Calculated properties

Crystal	Symmetry	Case	Method	Remark	Isotropic ¹⁷O hyperfine coupling a [MHz]	Axial ¹⁷O hyperfine coupling b (A∥ = a + 2b) [MHz]
monoclinic HfO2	P21/c	Sn on Hf's site next to Ti on Hf's site, charge -1, spin 1/2, about C1 symmetry, nucleus: O with 3 Hf at 2.12 to 2.21 Å and 1 Ti at 2.19 Å, 2.19 Å from the atom with the most spin	r2SCAN on HSE06 geometries	in a test radical the isotropic part was over 25% off the all-electron value	0.59	-1.96